Co$_{5}$CrAs (space group P4/mmm), Rh incorporated on the Co sublattice (12-fold site), 1 out of 20 / PBEsol+DMFT / maximum long-time d-shell magnetic moment in the paramagnetic phase 0.543 μ_B / maximum instantaneous local moment of a d shell 2.156 μ_B
ZnFe$_{2}$MnN (space group P4/mmm), neutral Mn on the Zn site, 30-atom simulation cell / PBEsol+DMFT / maximum long-time d-shell magnetic moment in the paramagnetic phase 3.884 μ_B / maximum instantaneous local moment of a d shell 3.980 μ_B
CoIr$_{3}$ (space group Imm2), (100) surface plane, 5.4 Å thin film / PBEsol+DMFT / maximum long-time d-shell magnetic moment in the paramagnetic phase 1.257 μ_B / maximum instantaneous local moment of a d shell 1.785 μ_B / quasiparticle mass renormalization 1.688
Ir$_{3}$Mn (space group I4/mmm), Mg incorporated on the Mn sublattice, 1 out of 8 / PBEsol+DMFT / maximum long-time d-shell magnetic moment in the paramagnetic phase 2.637 μ_B / maximum instantaneous local moment of a d shell 3.100 μ_B
RhLaPF (space group P4/nmm) / PBEsol+DMFT / maximum long-time d-shell magnetic moment in the paramagnetic phase 0.097 μ_B / maximum instantaneous local moment of a d shell 1.216 μ_B / quasiparticle mass renormalization 1.096
Cu2ZnGeTe4 (space group I-4), Mn substituting for Ge, 1 in 4 / PBEsol+DMFT / maximum long-time d-shell magnetic moment in the paramagnetic phase 4.658 μ_B / maximum instantaneous local moment of a d shell 4.700 μ_B
W$_{4}$Nb (space group C2/m) / PBEsol+DMFT / maximum long-time d-shell magnetic moment in the paramagnetic phase 0.067 μ_B / maximum instantaneous local moment of a d shell 1.699 μ_B / quasiparticle mass renormalization 1.017
Ni3Cu4 (space group C2/m) / PBEsol+DMFT / maximum long-time d-shell magnetic moment in the paramagnetic phase 0.344 μ_B / maximum instantaneous local moment of a d shell 1.001 μ_B / quasiparticle mass renormalization 2.130
InTi$_{3}$ (space group Fm$\bar{3}$m) / PBEsol+DMFT / maximum long-time d-shell magnetic moment in the paramagnetic phase 1.044 μ_B / maximum instantaneous local moment of a d shell 1.878 μ_B
VO (space group P4/nmm) / PBEsol+DMFT / maximum long-time d-shell magnetic moment in the paramagnetic phase 0.542 μ_B / maximum instantaneous local moment of a d shell 1.800 μ_B
MnBiSe$_{3}$ (space group P2$_{1}$/m), (010) surface plane, 3.6 Å thin film / PBEsol+DMFT / maximum long-time d-shell magnetic moment in the paramagnetic phase 3.568 μ_B / maximum instantaneous local moment of a d shell 3.750 μ_B
Ir$_{3}$Fe (space group P4/mmm) / PBEsol+DMFT / maximum long-time d-shell magnetic moment in the paramagnetic phase 0.882 μ_B / maximum instantaneous local moment of a d shell 2.059 μ_B
layered perovskite RuSr$_{2}$O$_{4}$ (space group I4/mmm), P incorporated on the Ru sublattice, 1 out of 5 / PBEsol+DMFT / maximum long-time d-shell magnetic moment in the paramagnetic phase 0.753 μ_B / maximum instantaneous local moment of a d shell 1.637 μ_B
V$_{2}$Zr$_{5}$C$_{2}$N$_{5}$ (space group P1), neutral vacancy on the N sublattice (site 2 of 5), 28-atom simulation cell / PBEsol+DMFT (remark: doubtful: the cells may differ in a second way, such as a distortion that only some of them made, so their differences needn't come from the stated change) / maximum long-time d-shell magnetic moment in the paramagnetic phase 0.362 μ_B / maximum instantaneous local moment of a d shell 1.848 μ_B
Fe$_{4}$Mn$_{3}$ (space group C2/m), (100) surface plane, 8.0 Å thin film / PBEsol+DMFT / maximum long-time d-shell magnetic moment in the paramagnetic phase 3.376 μ_B / maximum instantaneous local moment of a d shell 3.573 μ_B
Co7Pt6 (space group R-3m) / PBEsol+DMFT / maximum long-time d-shell magnetic moment in the paramagnetic phase 1.309 μ_B / maximum instantaneous local moment of a d shell 1.788 μ_B / quasiparticle mass renormalization 2.894